compound  space group  method  remark  top zone-centre optical mode [cm⁻¹]
trigonal SrMg2As2  #164  hybrid DFT (HSE06)  without LO-TO splitting  273